Calculated properties

DFT (r2SCAN) run on As1 Co1 Mn1 [Pnma] finished: volume = 13.3 Å³ per atom
DFT (r2SCAN) run on GdIr4B [P6/mmm] finished: density = 16.77 g/cm³, energy above competing phases = 67 meV/atom, cohesive energy = 6.97 eV/atom, states at Fermi level = 0.70 per eV per atom
vdW-DF-cx run on Br1 H2 O2 Sm1 [P21/m] finished: volume = 12.8 Å³ per atom
hybrid DFT (HSE06) run on Ag1 Fe1 Mn2 S4 [I-42m] finished: calculated band gap = 1.84 eV
r2SCAN+rVV10 run on As1 Ir1 S1 [Pca21] finished: density = 10.21 g/cm³, energy above competing phases = -175 meV/atom, cohesive energy = 5.30 eV/atom [experiment: As1 Ir1 S1 (pyrite-type derivative): density = 10.23 g/cm³ (298 K, X-ray density)]
DFT (r2SCAN) run on Li1 Mo1 Nb1 O6 [P-4] finished: volume = 11.3 Å³ per atom
r2SCAN+rVV10 run on TlBr [P212121] finished: net moment = 0.00 μB per atom
DFT (r2SCAN) run on ZrTiZn2 [Fm-3m] finished: net moment = 0.00 μB per atom